DFT results

Formula & Case & Method & Remark & Result \\
\hline
InMe3 adsorbed on hydroxylated monoclinic HfO2(-111), with 2.3 terminal OH, 2.3 bridging OH and 2.3 H2O per nm² & undissociated, 0.76 molecules/nm² & r²SCAN+rVV10 & a bond of the surface opens & energy cost of deforming the surface to its adsorbed geometry 0.58 eV; E_def(adsorbate) 0.28 eV; interaction energy of adsorbate and substrate frozen in their adsorbed geometries -2.01 eV; non-local van der Waals contribution to the adsorption energy -0.46 eV \\
CHF3 adsorbed on an α-cristobalite SiO2(101) slab carrying 4.9 Si-CH3 per nm² & undissociated, 0.61 molecules/nm² & r²SCAN+rVV10 & - & energy cost of deforming the surface to its adsorbed geometry 0.02 eV; E_def(adsorbate) 0.01 eV; interaction energy of adsorbate and substrate frozen in their adsorbed geometries -0.31 eV; non-local van der Waals contribution to the adsorption energy -0.15 eV; change in zero-point energy upon adsorption 0.02 eV; largest harmonic wavenumber of the adsorbed species 3142 cm⁻¹ \\
tBuCOOH adsorbed on bare Mo(110) & undissociated, 0.89 molecules/nm² & r²SCAN+rVV10 & - & energy cost of deforming the surface to its adsorbed geometry 0.19 eV; E_def(adsorbate) 3.58 eV; interaction energy of adsorbate and substrate frozen in their adsorbed geometries -5.95 eV; non-local van der Waals contribution to the adsorption energy -0.60 eV \\
N2O adsorbate on the clean (0001) surface of ruthenium & undissociated, 0.99 molecules/nm² & r²SCAN+rVV10 & at best metastable, as a reacted form is lower in r2SCAN+rVV10 & energy cost of deforming the surface to its adsorbed geometry 0.27 eV; E_def(adsorbate) 4.95 eV; interaction energy of adsorbate and substrate frozen in their adsorbed geometries -6.63 eV; non-local van der Waals contribution to the adsorption energy -0.30 eV; change in zero-point energy upon adsorption -0.04 eV; largest harmonic wavenumber of the adsorbed species 889 cm⁻¹ \\